DFT results

r2SCAN+rVV10 run on isolated Ru adatom on Cu(100) with 25% Ga in the top layer (remark: the added element's arrangement is assumed) finished: shortest distance to an Cu atom at the transition state of the lowest-barrier hop = 2.34 angstrom, adatom z coordinate at the saddle point of the easiest hop, with the clean surface's topmost atom at z = 0 = 1.61 angstrom, Bader charge at the saddle point for the most favorable hop = 0.04 e, abs(μ_spin) on the adatom (Hirshfeld, easiest-hop saddle) = 2.34 μB